bare Ir(111), surface Ir atom (bonded to 9 Ir, and to C of the adsorbate; 0.1 Å above the adsorbate-free surface's top heavy atom; one of 2 alike) beside intact adsorbed CF2, coverage 0.98 per nm² by r2SCAN ΔSCF on r2SCAN+rVV10 geometries (remark: its lab check passed, but had no case like this) => binding energy Eb of the iridium 4f7/2 level with respect to the Fermi energy after calibration to one experimental line 60.50 eV, XPS chemical shift of Ir 4f7/2 from the substrate component -0.30 eV, initial-state component of the Ir 4f7/2 binding energy shift with respect to the substrate line -0.43 eV, final-state term of ΔEB(Ir 4f7/2) relative to the substrate peak 0.13 eV
wurtzite GaN co-doped with Sr (16.7% of cation sites) and Ge (16.7% of cation sites), fully relaxed, single Ga32Sr8Ge8N48 SQS by DFT-PBEsol (remark: not checked against measurements; linear only in small strains) => c-axis longitudinal acoustic velocity with piezoelectric stiffening 6.27 km s⁻¹
non-crystalline SiO2 with 4.1 surface OH groups per square nanometer, reaction O-H* + RuCp2 → O-Ru(C5H5)* + CpH (RuCp2 = bis(cyclopentadienyl)ruthenium) at a full inhibitor layer of acetic acid (bound by AcOH + OH* → C2H3O2* + H2O; 3.4 per nm²), 1.45 nm² supercell by optB88-vdW//r2SCAN+rVV10 (remark: not checked against measurements; one patch of a glass that a learned potential made; the slab has a lower form) => ΔE_rxn (separated reactants → adsorbed products) 1.46 eV
monoclinic HfO2, H–Zr defect pair (H_{i}–Zr_{Hf}), net spin moment: 0 μB for charge +1, 1 μB for charge 0 by hybrid DFT (HSE06) (remark: one charge is never the lowest (negative U); the host also self-traps holes; such values missed their lab check) => 0 K emission peak width (FWHM) for capture of a VBM hole by the 0 charge state 0.54 eV
one Na atom on free-standing monolayer 1T-PtS2 with one S vacancy in the upper face, where it lands from above, in a periodic sheet of 47 atoms by r2SCAN+rVV10 => energy of the highest occupied state referenced to the atom-side vacuum level -4.90 eV, E_LUMO − E_vac (atom side) -4.45 eV
amorphous-phase In2O3, In atom (bonded to 5 O at 2.11 to 2.17 Å), undefected host, quenched structure no. 4 by DFT (r2SCAN) (remark: such values missed their lab check, which had only other elements; a learned potential made the glass) => ¹¹⁵In NQCC (C_Q) 279 MHz, electric-field-gradient (EFG) asymmetry η 0.09
one molybdenum atom on free-standing monolayer 1H-MoS2 with oxygen in place of one sulfur of the upper face, saddle-point geometry for through-sheet diffusion by r2SCAN+rVV10 => d_min(Mo-Mo) 2.45 Å, distortion energy of the sheet 7.50 eV
sapphire (Al2O3), H on the O site by G₀W₀@r2SCAN + r2SCAN relaxation energies (remark: the carriers may be the host's own; a charge may not be stable; the host's gap may be too narrow; the carriers probably lie mostly on the host's atoms; not converged with the cell's size; not checked against measurements) => (+/0) donor level above the valence band 8.01 eV, (0/-) acceptor level above the valence band 7.72 eV